Simulation summary

| compound | space group | functional | result |
|---|---|---|---|
| Pd3Mg9Ca | C2/m, #12 | DFT (r2SCAN) | states at the Fermi level per eV per atom of its element (Ca 3d) 0.70; states at the Fermi level per eV per atom of its element (Pd 4d) 0.12 |
| Pd2Ni3V2 | C2/m, #12 | DFT (r2SCAN) | states at the Fermi level per eV per atom of its element (V 3d) 0.94; states at the Fermi level per eV per atom of its element (Ni 3d) 0.58; states at the Fermi level per eV per atom of its element (Pd 4d) 0.22 |
| GaRhCaSr | R3m, #160 | r²SCAN+rVV10 | states at the Fermi level per eV per atom of its element (Sr 4d) 0.58; states at the Fermi level per eV per atom of its element (Ca 3d) 0.38; states at the Fermi level per eV per atom of its element (Rh 4d) 0.44; states at the Fermi level per eV per atom of its element (Ga 4s) 0.070; states at the Fermi level per eV per atom of its element (Ga 4p) 0.65 |
| InZn2Ca | Fm-3m, #225 | DFT (r2SCAN) | states at the Fermi level per eV per atom of its element (Ca 3d) 0.28; states at the Fermi level per eV per atom of its element (Zn 3d) 0.004; states at the Fermi level per eV per atom of its element (In 5s) 0.065; states at the Fermi level per eV per atom of its element (In 5p) 0.26 |
| ZnGa7Al4 | P-1 | DFT (r2SCAN) | states at the Fermi level per eV per atom of its element (Zn 3d) 0.013; states at the Fermi level per eV per atom of its element (Ga 4s) 0.12; states at the Fermi level per eV per atom of its element (Ga 4p) 0.25; states at the Fermi level per eV per atom of its element (Al 3p) 0.23 |
| AgNi2Sr2 | Immm, #71 | DFT (r2SCAN) | states at the Fermi level per eV per atom of its element (Sr 4d) 0.28; states at the Fermi level per eV per atom of its element (Ni 3d) 0.52; states at the Fermi level per eV per atom of its element (Ag 4d) 0.054 |
| ScZrNi2Sb2 | I-42d | DFT (r2SCAN) | states at the Fermi level per eV per atom of its element (Sc 3d) 0.49; states at the Fermi level per eV per atom of its element (Zr 4d) 0.74; states at the Fermi level per eV per atom of its element (Ni 3d) 0.35; states at the Fermi level per eV per atom of its element (Sb 5s) 0.009; states at the Fermi level per eV per atom of its element (Sb 5p) 0.16 |
| BeFe2Ti3 | P4/mmm, #123 | DFT (r2SCAN) | states at the Fermi level per eV per atom of its element (Ti 3d) 0.16; states at the Fermi level per eV per atom of its element (Fe 3d) 0.074 |
| Y3Sc5S8 | R-3m | DFT (r2SCAN) | states at the Fermi level per eV per atom of its element (Y 4d) 0.67; states at the Fermi level per eV per atom of its element (Sc 3d) 1.03; states at the Fermi level per eV per atom of its element (S 3p) 0.073 |
| Sn7Ni5 | I4mm, #107 | DFT (r2SCAN) | states at the Fermi level per eV per atom of its element (Ni 3d) 0.37; states at the Fermi level per eV per atom of its element (Sn 5s) 0.081; states at the Fermi level per eV per atom of its element (Sn 5p) 0.22 |
| Zn9Ni2Ca | I41/amd, #141 | DFT (r2SCAN) | states at the Fermi level per eV per atom of its element (Ca 3d) 0.79; states at the Fermi level per eV per atom of its element (Ni 3d) 0.83; states at the Fermi level per eV per atom of its element (Zn 3d) 0.011 |
| BiAg2BaSb | P4/nmm, #129 | r²SCAN+rVV10 | states at the Fermi level per eV per atom of its element (Ba 5d) 0.20; states at the Fermi level per eV per atom of its element (Ag 4d) 0.072; states at the Fermi level per eV per atom of its element (Bi 6s) 0.039; states at the Fermi level per eV per atom of its element (Bi 6p) 0.51; states at the Fermi level per eV per atom of its element (Sb 5s) 0.009; states at the Fermi level per eV per atom of its element (Sb 5p) 0.44 |
| ZnFe6Ge6 | P6/mmm, #191 | DFT (r2SCAN) | states at the Fermi level per eV per atom of its element (Fe 3d) 0.48; states at the Fermi level per eV per atom of its element (Zn 3d) 0.007; states at the Fermi level per eV per atom of its element (Ge 4s) 0.032; states at the Fermi level per eV per atom of its element (Ge 4p) 0.17 |
| Mg2GdEu | P4/mmm, #123 | DFT (r2SCAN) | states at the Fermi level per eV per atom of its element (Eu 5d) 0.93; states at the Fermi level per eV per atom of its element (Eu 4f) 0.48; states at the Fermi level per eV per atom of its element (Gd 5d) 1.38; states at the Fermi level per eV per atom of its element (Gd 4f) 0.030 |
| AlAg2Te3 | Cc, #9 | r²SCAN+rVV10 | states at the Fermi level per eV per atom of its element (Ag 4d) 0.27; states at the Fermi level per eV per atom of its element (Al 3p) 0.051; states at the Fermi level per eV per atom of its element (Te 5s) 0.007; states at the Fermi level per eV per atom of its element (Te 5p) 0.83 |
| In2Zn2Ti3 | Cmmm, #65 | DFT (r2SCAN) | states at the Fermi level per eV per atom of its element (Ti 3d) 0.90; states at the Fermi level per eV per atom of its element (Zn 3d) 0.016; states at the Fermi level per eV per atom of its element (In 5s) 0.008; states at the Fermi level per eV per atom of its element (In 5p) 0.12 |
| AlVNb2B8 | P6/mmm, #191 | DFT (r2SCAN) | states at the Fermi level per eV per atom of its element (Nb 4d) 0.65; states at the Fermi level per eV per atom of its element (V 3d) 1.28; states at the Fermi level per eV per atom of its element (Al 3p) 0.028; states at the Fermi level per eV per atom of its element (B 2p) 0.083 |
| Ga16Rh3Y4 | P4/mmm, #123 | DFT (r2SCAN) | states at the Fermi level per eV per atom of its element (Y 4d) 0.20; states at the Fermi level per eV per atom of its element (Rh 4d) 0.16; states at the Fermi level per eV per atom of its element (Ga 4s) 0.021; states at the Fermi level per eV per atom of its element (Ga 4p) 0.12 |
| Ga2IrCa2 | C2/m, #12 | DFT (r2SCAN) | states at the Fermi level per eV per atom of its element (Ca 3d) 0.29; states at the Fermi level per eV per atom of its element (Ir 5d) 0.39; states at the Fermi level per eV per atom of its element (Ga 4s) 0.032; states at the Fermi level per eV per atom of its element (Ga 4p) 0.47 |
| Al8Ga | I4/mmm, #139 | DFT (r2SCAN) | states at the Fermi level per eV per atom of its element (Ga 4s) 0.13; states at the Fermi level per eV per atom of its element (Ga 4p) 0.26; states at the Fermi level per eV per atom of its element (Al 3p) 0.24 |
| PtRh2 | Pnma, #62 | DFT (r2SCAN) | states at the Fermi level per eV per atom of its element (Rh 4d) 1.65; states at the Fermi level per eV per atom of its element (Pt 5d) 1.08 |
| IrCo | P2/m, #10 | DFT (r2SCAN) | states at the Fermi level per eV per atom of its element (Co 3d) 0.97; states at the Fermi level per eV per atom of its element (Ir 5d) 0.92 |
| CoCaGe3 | Cmmm, #65 | DFT (r2SCAN) | states at the Fermi level per eV per atom of its element (Ca 3d) 0.29; states at the Fermi level per eV per atom of its element (Co 3d) 1.07; states at the Fermi level per eV per atom of its element (Ge 4s) 0.038; states at the Fermi level per eV per atom of its element (Ge 4p) 0.28 |
| Cu2CaSi2 | I4/mmm, #139 | DFT (r2SCAN) | states at the Fermi level per eV per atom of its element (Ca 3d) 0.24; states at the Fermi level per eV per atom of its element (Cu 3d) 0.12; states at the Fermi level per eV per atom of its element (Si 3p) 0.36 |
| Ga2Ag4Ba3 | C2/m, #12 | DFT (r2SCAN) | states at the Fermi level per eV per atom of its element (Ba 5d) 0.62; states at the Fermi level per eV per atom of its element (Ag 4d) 0.045; states at the Fermi level per eV per atom of its element (Ga 4s) 0.043; states at the Fermi level per eV per atom of its element (Ga 4p) 1.32 |
| bismuth monophosphide | C2/m, #12 | r²SCAN+rVV10 | states at the Fermi level per eV per atom of its element (Bi 6s) 0.015; states at the Fermi level per eV per atom of its element (Bi 6p) 0.19; states at the Fermi level per eV per atom of its element (P 3p) 0.036 |
| InZn2Mg3 | P4/mmm, #123 | DFT (r2SCAN) | states at the Fermi level per eV per atom of its element (Zn 3d) 0.005; states at the Fermi level per eV per atom of its element (In 5s) 0.12; states at the Fermi level per eV per atom of its element (In 5p) 0.38 |
| RuMgSc2 | P4/mmm, #123 | DFT (r2SCAN) | states at the Fermi level per eV per atom of its element (Sc 3d) 0.38; states at the Fermi level per eV per atom of its element (Ru 4d) 0.23 |
| ThSi2-type yttrium disilicide | I41/amd, #141 | DFT (r2SCAN) | states at the Fermi level per eV per atom of its element (Y 4d) 0.44; states at the Fermi level per eV per atom of its element (Si 3p) 0.23 |
| IrLaSi | P213, #198 | DFT (r2SCAN) | states at the Fermi level per eV per atom of its element (La 5d) 0.34; states at the Fermi level per eV per atom of its element (La 4f) 0.045; states at the Fermi level per eV per atom of its element (Ir 5d) 0.22; states at the Fermi level per eV per atom of its element (Si 3p) 0.22 |
| Zn3Ag4Sr2 | Fmmm, #69 | DFT (r2SCAN) | states at the Fermi level per eV per atom of its element (Sr 4d) 0.81; states at the Fermi level per eV per atom of its element (Ag 4d) 0.036; states at the Fermi level per eV per atom of its element (Zn 3d) 0.007 |
| SmNi2B2 | C2/c | DFT (r2SCAN) | states at the Fermi level per eV per atom of its element (Sm 5d) 0.58; states at the Fermi level per eV per atom of its element (Ni 3d) 0.43; states at the Fermi level per eV per atom of its element (B 2p) 0.29 |